{"compound": "trigonal KSbS2", "space_group": "P-3m1, #164", "method": "HSE06 hybrid DFT", "B0 [GPa]": 44}
{"compound": "Ta5Nb3Pt2", "space_group": "Amm2", "method": "DFT (PBEsol)", "B0 [GPa]": 215}
{"compound": "BaCaSbF", "space_group": "P4/nmm", "method": "BEEF-vdW", "B0 [GPa]": 29}
{"compound": "MnCo5Pd2", "space_group": "I4/mmm", "method": "DFT (PBEsol)", "B0 [GPa]": 201}
{"compound": "RuRh3", "space_group": "Pmmm", "method": "r2SCAN meta-GGA", "B0 [GPa]": 297}
{"compound": "rhombohedral La2BCl", "space_group": "R-3m, #166", "method": "HSE06 hybrid DFT", "B0 [GPa]": 45}
{"compound": "rhombohedral MgCd3Zn3Te7", "space_group": "R3m, #160", "method": "DFT (PBEsol)", "B0 [GPa]": 43}
{"compound": "YMgLaAg", "space_group": "F-43m", "method": "PET-MAD-S 1.6 (machine-learned potential)", "B0 [GPa]": 44}
{"compound": "cubic PdZn3N", "space_group": "Pm-3m, #221", "method": "DFT (PBEsol)", "B0 [GPa]": 133}
{"compound": "orthorhombic RbAgZnSe2", "space_group": "Cmme, #67", "method": "DFT (PBEsol)", "B0 [GPa]": 21}
{"compound": "tetragonal SrRhSn", "space_group": "P4/nmm, #129", "method": "DFT (PBEsol)", "B0 [GPa]": 52}
{"compound": "tetragonal Ba2EuCaMg2", "space_group": "I4/mmm, #139", "method": "MACE-MPA-0 (machine-learned potential)", "remark": "not the ground state", "B0 [GPa]": 16}